Computed values

Q: What does EAM (force field) give for a tetragonal CuNi4(110) slab in I4/m, #87 (7.8 Å film)?
A: The surface energy is 2.15 J m⁻².

Q: What does r²SCAN+SOC give for an orthorhombic HfMoN2(010) slab in Pnma, #62 (7.5 Å film)?
A: The work function is 3.97 eV.

Q: What does DFT-LDA give for an Al_Fe center (site 1 of 2) in alpha-FeMoO4 (1 in 4) (remark: doubtful: it includes the strain energy of another functional's geometry)?
A: The substitution energy is -4.46 eV.

Task: estimate the DFT (PBEsol) result for trigonal AgAuBiInSn in P3m1, #156 (remark: doubtful: the cell and its end members may not have kept one structure).
Answer: E_mix (ref. SnAu2InBi and SnAg2InBi, both P3m1) 88.33 meV per atom

Task: estimate the DFT (PBEsol) result for orthorhombic N5Ta3W2 in Amm2, #38.
Answer: density of states within about 0.4 eV of the Fermi energy 0.343 states/eV per atom

Q: What does PBEsol+DMFT give for a cubic AlIrRuZr(110) slab in F-43m, #216 (4.4 Å film)?
A: The calculated band gap is 0.00 eV.

Task: estimate the vdW-DF-cx result for an orthorhombic CHf3N2Nb(010) slab in Imm2, #44 (9.0 Å film).
Answer: calculated band gap 0.00 eV

Q: What does HSE06 hybrid DFT give for monoclinic Ge4Mo2Si2Ti in C2, #5?
A: The E_f is -0.31 eV atom⁻¹.

Task: estimate the DFT (PBEsol) result for an orthorhombic NiO3Sr(001) slab in Pnma, #62 (5.3 Å film).
Answer: EA 5.09 eV

Q: What does DFT (PBEsol) give for tetragonal Ga2Sc3Zn in P4/mmm, #123?
A: The density of states within about 0.4 eV of the Fermi energy is 0.574 states/eV per atom.

Q: What does r2SCAN meta-GGA give for a monoclinic CoScSi2Ti(010) slab in C2/m, #12 (7.7 Å film)?
A: The work function is 4.30 eV.

Task: estimate the rMS-RPBEl result for W substituting for Nb (7-fold site) in Nb5Te4 in I4/m (1 in 15).
Answer: density of states within about 0.4 eV of the Fermi energy 0.610 states/eV per atom

Q: What does mBEEF give for a cubic Ba2O6SeSr(110) slab in Fm-3m, #225 (5.9 Å film)?
A: The EA is 2.61 eV.

Q: What does HSE06 hybrid DFT give for a Cd_Ag center (site 1 of 2) in tetragonal Ag2GeHgTe4 in I-4, #82 (1 in 8) (remark: doubtful: it includes the strain energy of another functional's geometry)?
A: The substitution energy is 0.07 eV.

Task: estimate the GAM result for a rhombohedral ordered ZnS0.2Se0.6Te0.2(11-20) slab in R3m, #160 (6.0 Å film) (remark: doubtful: it includes the strain energy of another functional's geometry).
Answer: surface energy 0.25 J m⁻²

Task: estimate the PET-OMAD-S (machine-learned potential) result for cubic AuCaGeY in F-43m, #216.
Answer: bulk modulus B 68 GPa

Q: What does DFT (PBEsol) give for a Cr_V center in tetragonal Ni9Sc2V in P4/mmm, #123 (1 in 4)?
A: The density of states within about 0.4 eV of the Fermi energy is 0.744 states/eV per atom.

Task: estimate the DFT (PBEsol) result for an orthorhombic ordered Sc0.8Ga0.2N(001) slab in Immm, #71 (7.8 Å film).
Answer: ionization potential 3.17 eV

Task: estimate the r2SCAN meta-GGA result for orthorhombic Cu3Mo2Pt6W in Cmmm, #65.
Answer: lattice parameter along the a axis 3.915 Å, unit-cell parameter b 11.72 Å, c-axis lattice parameter 7.482 Å, density ρ 16.80 g cm⁻³, avg. NN distance r_NN 2.686 Å and Cu–neighbour distance averaged over the 12 closest atoms 2.703 Å

Q: What does OFR2 give for orthorhombic AuCoPt8Zn6 in Cmmm, #65?
A: The density of states within about 0.4 eV of the Fermi energy is 0.363 states/eV per atom, the degree of spin polarisation around E_F is -15.74 % and the largest local spin magnetic moment μ_spin is 2.013 Bohr magnetons.

Q: What does optB88-vdW give for triclinic Bi2Pd2Sr in P-1, #2?
A: The density of states within about 0.4 eV of the Fermi energy is 0.473 states/eV per atom.

Q: What does HISS give for a (110)-oriented film of Pd8Te (about 12 Å thick, with Ni for the outermost Pd) (remark: doubtful: this k-mesh is coarse for a metal)?
A: The work function is 3.96 eV.

Q: What does DFT-LDA give for tetragonal ordered VNi5As0.5P0.5 in I4/mmm, #139?
A: The E_f is -0.28 eV atom⁻¹.

Q: What does HSEsol give for a tetragonal ThZn4(100) slab in I4/mmm, #139 (4.2 Å film)?
A: The calculated band gap is 0.00 eV.

Task: estimate the HSE06 hybrid DFT result for trigonal ordered PbHgSe0.5S1.5 in P3m1, #156.
Answer: density ρ 7.424 g cm⁻³, avg. NN distance r_NN 2.636 Å, lattice parameter along the a axis 8.443 Å, c-axis lattice parameter 7.178 Å, S–neighbour distance averaged over the 3 closest atoms 2.657 Å and Se–neighbour distance averaged over the 3 closest atoms 2.753 Å

Q: What does r2SCAN meta-GGA give for an orthorhombic NPtZr3(110) slab in Cmcm, #63 (12.8 Å film)?
A: The work function is 3.23 eV.

Task: estimate the MS-B86bl result for monoclinic As3P2SbSc6 in C2/m, #12.
Answer: density of states within about 0.4 eV of the Fermi energy 0.145 states/eV per atom

Q: What does r2SCAN meta-GGA give for a neutral O vacancy (site 3 of 3) in Ba2LaRuO6 in P-1 (30-atom cell) (remark: not the ground state)?
A: The largest host-atom relaxation distance is 0.473 Å.

Q: What does optB88-vdW give for a (101)-oriented film of HfPt2 (about 13 Å thick ({301} on the underlying tetragonal axes), with Pd for the outermost Pt)?
A: The density of states within about 0.2 eV of the Fermi energy is 0.419 states/eV per atom.

Q: What does r²SCAN+SOC give for a rhombohedral AlBa2PPt6(11-20) slab in R-3m, #166 (13.1 Å film)?
A: The calculated band gap is 0.00 eV.

Q: What does r2SCAN meta-GGA give for a Ca_Ba center (site 1 of 2) in trigonal Ba3O9Ru2Sc in P-3m1, #164 (1 in 6)?
A: The density of states within about 0.4 eV of the Fermi energy is 0.462 states/eV per atom, the total magnetization of the cell is 0.002 Bohr magnetons and the largest local spin magnetic moment μ_spin is 1.544 Bohr magnetons.

Task: estimate the r²SCAN+D3(BJ) result for the (010) surface of YWB4 in Pbam (11.6 Å film).
Answer: surface energy 3.09 J m⁻²